Calculated properties

the gas-phase dissociation CH2=CMeCOOMe⁻ → CH3OC(O)CCH2 + CH3⁻ (parent molecule: methyl methacrylate) was studied in ωB97M-V//ωB97X-D3(BJ) (remark: not checked against measurements; the ion is at best metastable), where its dissociation energy at 0 K equals 4.17 eV.
Within HSE06, free-standing InSe monolayer with an C adatom (remark: the defect holds the carrier little better than the perfect sheet does; the same atoms are lower as another defect; such values missed their lab check) is found to have a (+1/+2) thermodynamic transition level above the valence band edge of -0.67 eV, a (+1/+2) thermodynamic transition level below the conduction band edge of 2.94 eV and an ε(+2/+1) vs. vacuum of -7.11 eV.
One N2 molecule in HfSiO4 in non-crystalline form (at one cell's bottleneck, in a ring of 1 Hf, 5 Si and 6 O atoms, centred 1.87 Å from the nearest atom of the undisturbed glass, closest contact N to O 2.42 Å) was studied in r2SCAN+rVV10 (remark: a learned potential made the glass), where its hop length d over the migration barrier equals 3.8 Å, its Δr_max of the glass atoms (initial to final state of the jump) equals 0.5 Å, its hopping barrier for that one jump from its shallower minimum, using coarser settings equals 0.95 eV and its hopping barrier for that one jump from its deeper minimum, using coarser settings equals 1.71 eV.
boron-doped wurtzite Al0.67Sc0.33N (16.7% of cation sites) ((0001) film at 0% biaxial strain, one quasi-random Al24Sc16B8N48 cell, uniform polarization reversal through the layered hexagonal structure) was studied in LDA, where its c-axis spontaneous polarization, half the polarization change on switching equals 99.0 μC/cm2.
a ferroelectric Pca2_1 Hf0.5Zr0.5O2(001) film sandwiched between W(110) electrodes under short-circuit conditions (8 cation planes thick, ordered alloy, bcc W strained to fit the film, abrupt single-domain model, polarization counted from cubic fluorite, with 1/6 O removed for each outermost cation at its top interface, polarized toward the top interface) was studied in LDA on r2SCAN+rVV10 geometries (remark: the same calculation in HSE06 missed its lab check), where its electron Schottky barrier height with polarization pointing away from the interface equals 1.31 eV, its n-type SBH (polarization into the interface) equals 1.41 eV, its Schottky barrier for holes ΦBp (P away from the contact) equals 2.69 eV and its hole injection barrier at the electrode to which the polarization points equals 2.59 eV.
The reaction Mg(C5H5)2(g) + H* → MgC5H5* + C5H6(g) (exchange with a surface group; the molecule's C atom bonds to the surface group's H atom, and the rest of the molecule stays on the surface) at a surface N atom on H-covered (000-1) surface of Al0.25Ga0.75N (H on three top atoms in four, 1.04 nm² cell) was studied in ωB97M-V//r2SCAN+rVV10 (remark: not checked against measurements; one random arrangement of the alloy), where its adsorption energy before reaction, E(adsorbed) − E(separated) equals -0.91 eV, its reaction energy after desorption of the gaseous product, relative to the separated reactants equals -0.10 eV and its reaction energy to the adsorbed product state, referenced to the separated reactants, before desorption equals 0.18 eV.
Within r2SCAN, a Ga atom (bonded to 4 O; 3.79 Å from the defect) at an O vacancy (charge 0; the missing O was bonded to 1 In, 1 Ga and 2 Zn; nearest metals Ga at 1.6 Å, Zn at 1.7 Å, In at 2.4 Å, Zn at 2.6 Å and Zn at 3.3 Å) in amorphous 1:1:4 indium-gallium-zinc oxide (remark: such values missed their lab check; a learned potential made the glass) is found to have a quadrupole interaction constant C_Q of the ⁷¹Ga nucleus of 11.1 MHz and an asymmetry parameter of the nuclear quadrupole interaction of 0.44.
Within ωB97M-V//ωB97X-D3(BJ), the gas-phase dissociation Ni(CO)2(py) → Ni(CO)(py) + CO (py: pyridine) (remark: not checked against measurements) is found to have an energy required to break the bond at T = 0 K of 1.05 eV.
acac* + NH3* → Hacac* + NH2* on Ir(111) (Hacac: acetylacetone (enol), acac: acetylacetonate) was studied in harmonic transition-state theory on RPBE//rev-vdW-DF2, where its log10 of the forward rate constant in site⁻¹ s⁻¹ at 200 °C and unit coverages equals -1.7, its log10 of the forward rate constant in site⁻¹ s⁻¹ at 300 °C and unit coverages equals 0.6, its log10 of the forward rate constant in site⁻¹ s⁻¹ at 400 °C and unit coverages equals 2.2 and its log10 of the site-normalized backward rate constant in s⁻¹ at unit coverages, 300 °C equals 6.7.
An ordered monolayer of the sulfonic acid C8H18O3S (R-SO3H → RSO3* + H*, R = octyl, H* on a surface anion) on bare (101) surface of anatase TiO2 (3.45 molecules per nm², 2 per cell) was studied in rev-vdW-DF2, where its number of gauche defects in the chains equals 0 per cell, its average number of bonds to the surface equals 1.5 per molecule and its average O(molecule)–Ti(surface) bond distance equals 2.06 Å.
Within ωB97M-V//ωB97X-D3(BJ), gaseous W(CO)5(CNMe) (name: pentacarbonyl(methyl isocyanide)tungsten) is found to have a W 5d AO contribution to the ionized MO (vertical ionization) of 62 %, an O 2p AO contribution to the ionized MO (vertical ionization) of 18 %, a C 2p AO contribution to the ionized MO (vertical ionization) of 14 %, a N 2p AO contribution to the ionized MO (vertical ionization) of 5 % and a root-mean-square radius of the orbital emptied on vertical ionisation of 2.0 Å.
the gas-phase dissociative electron attachment e⁻ + SiF3(acac) → SiF2(acac) + F⁻ (acac: acetylacetonato) was studied in r2SCAN-D4//ωB97X-D3(BJ) (remark: not checked against measurements), where its minimum energy thermochemically required for the reaction at 0 K equals 1.70 eV.
Within harmonic transition-state theory on rev-vdW-DF2, Ta(NH2)Br3* → Ta(HBr)(NH)Br2* on the N-terminated ε-TaN(10-11) surface (remark: this method missed its lab check on barriers; only an estimate, as no saddle converged) is found to have a log10 k_fwd (s⁻¹) at 200 °C of -4.0, a log10 k_fwd (s⁻¹) at 300 °C of -0.9, a log10 k_fwd (s⁻¹) at 400 °C of 1.3 and a log10 of the reverse rate constant in s⁻¹ at 300 °C of 8.1.
the second transition state in the aqueous cleavage of the Si-O bond of SiF3-OSiF3 (a cluster model of SiO2) by acid hydrolysis with H3O⁺ (3 further explicit waters, etchant at 1 mol/L, associative path; at this point: H transfer) was studied in ωB97M-V/SMD//B3LYP-D4, where its Wiberg bond order between the central Si and the leaving O equals 0.63, its charge of the central Si in Knizia's intrinsic atomic orbital scheme equals 2.06 e and its IAO-derived partial atomic charge on the O being displaced equals -1.02 e.
Within ωB97X-D3(BJ), gaseous BBrI⁺ (singlet, cation of: bromoiodoboron) is found to have a harmonic vibrational frequency of mode 1 of 4 (ascending order) of 257 cm-1, a harmonic vibrational frequency of mode 2 of 4 (ascending order) of 258 cm-1, a harmonic vibrational frequency of mode 3 of 4 (ascending order) of 284 cm-1 and a harmonic vibrational frequency of mode 4 of 4 (ascending order) of 1205 cm-1.
Within r2SCAN+rVV10, Sr-doped tetragonal (P42/nmc) HfO2 with Sr on 6.25% of cation sites and compensating vacancies on 3.12% of O sites (clamped to the polar phase's (001) plane at 0% biaxial strain, in its own lowest orientation, one quasi-random Hf30Sr2O62 cell) (remark: the tetragonal cell is distorted, and is tetragonal only on average) is found to have a mean net Bader charge of Sr of 1.60 e, a mean net Bader charge of Hf of 2.73 e and a mean net Bader charge of O of -1.37 e.
the aqueous conversion of [Ni(C2H2O2S)(H2O)4] (octahedral, triplet, ligand bound by 1 carboxyl O and 1 thiol S) to [Ni(C2H2O2S)(H2O)3] (trigonal bipyramidal, triplet, ligand bound by 1 carboxyl O and 1 thiol S) (balanced by liquid water; ligand, in any protonation state: thioglycolate) was studied in PBE0-D3(BJ)/SMD//B3LYP-D4 with no outer waters (remark: not checked against measurements), where its standard Gibbs energy difference (products − reactants) at 25 °C equals 0.0 kJ mol⁻¹.
a regular O atom near the interface of amorphous HfO2 on amorphous In3GaZn2O8 (0.7 Å into the amorphous In3GaZn2O8 from interface 2, total charge +1, reaction: O-H → H on another O, sought towards the channel's middle) was studied in HISS (remark: one path at one site in one model; the end is hardly a minimum; not checked against measurements), where its energy of the transition state relative to the final state equals 0.03 eV and its reaction energy ΔEr (EFS − EIS) equals 0.28 eV.
Within HISS + transition-state theory with r2SCAN prefactors, an O vacancy in amorphous In-Zn oxide (In:Zn = 1:5) (mean over samples) (remark: a learned potential made the glass; not checked against measurements) is found to have a log10 D (cm²/s) at 100 °C, EF at the CBM, with trapping in charge state 0 of -22.1, a log10 D (cm²/s) at 200 °C, EF at the CBM, with trapping in charge state 0 of -17.6, a log10 D (cm²/s) at 300 °C, EF at the CBM, with trapping in charge state 0 of -14.6 and a log10 D (cm²/s) at 400 °C, EF at the CBM, with trapping in charge state 0 of -12.5.
Ta (space group Im-3m) (under a constant hydrostatic pressure of 8 GPa, in tension along [100], other stresses relaxed, stress and strain counted from the hydrostatic state) was studied in r2SCAN, where its lowest phonon frequency at 15% tensile strain (small-supercell wavevectors, translational modes excluded, negative if imaginary) equals 1.27 THz.
Within CCSD(T)//ωB97X-D3(BJ), the reaction of AlF3 with Si2H6 to form Al(SiH3)F2 and SiH3F in the gas phase (remark: not checked against measurements) is found to have a ΔH_rxn at 298 K of 39.3 kJ mol⁻¹.
An O atom (neighbours Zn at 1.82 Å (which has 3 O), In at 2.10 Å (5 O), In at 2.23 Å (5 O); 3.91 Å from the defect) at an O vacancy (charge 0; the missing O was bonded to 3 In and 1 Ga; nearest metals In at 2.0 Å, Ga at 2.0 Å, In at 2.2 Å, In at 2.5 Å and Zn at 3.5 Å) in amorphous InGaZnO4 of low density (4.75 g/cm³) was studied in HSE06 on r2SCAN geometries (remark: such values missed their lab check; a learned potential made the glass), where its ¹⁷O quadrupole coupling C_Q (eQV_zz/h) equals 4.21 MHz and its asymmetry parameter of the nuclear quadrupole interaction equals 0.65.
Within HSE06 on r2SCAN geometries, an In atom (neighbours O at 2.14, 2.15, 2.15, 2.15, 2.19 and 2.23 Å; nearest metal Zn at 2.88 Å; 4.49 Å from the defect) at interstitial H (charge 0; as H on metal; nearest metals Zn at 1.7 Å, In at 2.1 Å, Zn at 3.0 Å, Zn at 3.3 Å and In at 3.4 Å) in indium zinc oxide (amorphous, 2 In per 1 Zn) (remark: a learned potential made the glass; the structure isn't a minimum in HSE06; this form is never the stable one in HSE06) is found to have a spin-up minus spin-down s-electron count in the atomic PAW sphere of -0.001 electrons, a p-projected spin density integrated over the atomic PAW sphere of 0.000 electrons and a d-orbital spin population in the atom's PAW sphere of 0.001 electrons.
Ga on Zr's site in ZrSiO4 (space group I41/amd) was studied in G₀W₀@r2SCAN + r2SCAN relaxation energies (remark: a charge may not be stable; an unsure finite-size correction; the carriers may be the host's own; the host's gap may be too narrow; a doubtful quasiparticle; not converged with the cell's size; not checked against measurements), where its (-3/-2) thermodynamic transition level above the valence band edge equals 6.58 eV.